{"compound": "FrNpF₆", "space_group": "#148", "method": "r2SCAN shifted to the HSE06 gap", "E_onset (direct absorption, α = 1/μm) [eV]": 6.45, "theoretical absorption onset relative to the band gap [eV]": 2.89, "E_onset (direct absorption, α = 10/μm) [eV]": 6.67, "absorption coefficient at 589 nm from direct transitions [per μm]": 0.00, "limiting efficiency of a 0.5-micrometre-thick solar cell based on the direct absorption spectrum [%]": 0.0}
{"compound": "K₂NpI₂Cl₄", "space_group": "#12", "method": "r2SCAN+rVV10 shifted to the HSE06 gap", "E_onset (direct absorption, α = 1/μm) [eV]": 2.93, "theoretical absorption onset relative to the band gap [eV]": 0.20, "E_onset (direct absorption, α = 10/μm) [eV]": 3.36, "absorption coefficient at 589 nm from direct transitions [per μm]": 0.00, "limiting efficiency of a 0.5-micrometre-thick solar cell based on the direct absorption spectrum [%]": 5.1}
{"compound": "KPbFeOF₆", "space_group": "#11", "method": "r2SCAN+U shifted to the HSE06 gap", "E_onset (direct absorption, α = 1/μm) [eV]": 4.22, "theoretical absorption onset relative to the band gap [eV]": 0.08, "E_onset (direct absorption, α = 10/μm) [eV]": 5.56, "absorption coefficient at 589 nm from direct transitions [per μm]": 0.00, "limiting efficiency of a 0.5-micrometre-thick solar cell based on the direct absorption spectrum [%]": 0.0}
{"compound": "Rb₂CuPuBr₆", "space_group": "#12", "method": "r2SCAN+rVV10 shifted to the HSE06 gap", "E_onset (direct absorption, α = 1/μm) [eV]": 3.13, "theoretical absorption onset relative to the band gap [eV]": 0.07, "E_onset (direct absorption, α = 10/μm) [eV]": 5.10, "absorption coefficient at 589 nm from direct transitions [per μm]": 0.00, "limiting efficiency of a 0.5-micrometre-thick solar cell based on the direct absorption spectrum [%]": 2.2}